First-principles data

LDA predicts that Co substituting for Si (site 4 of 10) in SnGe2Si5 (space group P3m1) (1 in 30) has an electronic density of states near the Fermi level (within about 0.4 eV) of 0.162 states/eV per atom.
GGA-PBEsol gives a neutral vacancy on the Ga sublattice (VGa) in GaRu4Zr3 (space group P4/mmm, tetragonal) (32-site supercell) an electronic density of states near the Fermi level (within about 0.4 eV) of 0.469 states/eV per atom.
BEEF-vdW predicts that a neutral vacancy on the Sc sublattice (VSc) (8-fold site) in Zn5Sc6Si (space group Cmmm, orthorhombic) (36-site supercell) has an electronic density of states near the Fermi level (within about 0.4 eV) of 0.795 states/eV per atom.
GGA-PBEsol predicts that Sn2GaIn6 (space group C2/m, monoclinic) has an electronic density of states near the Fermi level (within about 0.4 eV) of 0.458 states/eV per atom.
HSE predicts that a neutral vacancy on the Ti sublattice (VTi) (site 7 of 9) in Ti13Si3 (space group Pmm2, orthorhombic) (32-site supercell) has an electronic density of states near the Fermi level (within about 0.4 eV) of 0.656 states/eV per atom.
GAM gives a neutral In interstitial in Na3AuIn2 (space group Fd-3m) (24-atom cell) an electronic density of states near the Fermi level (within about 0.4 eV) of 0.361 states/eV per atom.
HSE06+D3(BJ) gives Re2Mo3S10 (space group Cm, monoclinic) (remark: doubtful: the average over energy may be far from the value at the Fermi level itself, and can even change the other way) an electronic density of states near the Fermi level (within about 0.4 eV) of 0.142 states/eV per atom.
GGA-PBEsol predicts that Cd at the In position (CdIn) in InCu6O8 (space group Fm-3m, cubic) (1 out of 4) has an electronic density of states near the Fermi level (within about 0.4 eV) of 0.459 states/eV per atom.
r²SCAN predicts that Sc3Sb2Te (space group P63/mmc, hexagonal) has an electronic density of states near the Fermi level (within about 0.4 eV) of 0.418 states/eV per atom.
r2SCAN+D3(BJ) gives V substituting for Ta in HfTaSnSe6 (space group P3m1) (1 in 4) (remark: doubtful: the cell may not be fully relaxed) an electronic density of states near the Fermi level (within about 0.4 eV) of 0.180 states/eV per atom.
r²SCAN gives a neutral vacancy on the C sublattice (VC) in Ti4C2AsSe (space group P-6m2, hexagonal) (32-site supercell) an electronic density of states near the Fermi level (within about 0.4 eV) of 0.470 states/eV per atom.
HSEsol predicts that Si at the C position (SiC) in NbZr2CN2 (space group P-3m1, trigonal) (doped with 11.1% silicon) has an electronic density of states near the Fermi level (within about 0.4 eV) of 0.253 states/eV per atom.
r2SCAN+rVV10 gives a neutral vacancy on the Ni sublattice (VNi) in Cu2NiCo5 (space group Pmm2, orthorhombic) (32-site supercell) an electronic density of states near the Fermi level (within about 0.4 eV) of 0.850 states/eV per atom, a degree of spin polarisation around EF of -67.38 %, a total spin moment per cell of 38.99 Bohr magnetons and a largest atomic spin magnetic moment of 1.973 Bohr magnetons.
r²SCAN predicts that In2FeRuGa2 (space group Amm2) has an electronic density of states near the Fermi level (within about 0.4 eV) of 0.623 states/eV per atom, a degree of spin polarisation around EF of -23.10 % and a largest atomic spin magnetic moment of 2.135 Bohr magnetons.
HSE gives Ti at the Ta position (TiTa) in Ta2LaBa3O9 (space group P-3m1, trigonal) (1 out of 6) an electronic density of states near the Fermi level (within about 0.4 eV) of 0.186 states/eV per atom.
GGA-PBEsol predicts that Co at the Fe position (CoFe) in FeRuCaSi2 (space group I-4m2, tetragonal) (1 out of 5) (remark: doubtful: the average over energy may be far from the value at the Fermi level itself, and can even change the other way) has an electronic density of states near the Fermi level (within about 0.4 eV) of 0.710 states/eV per atom.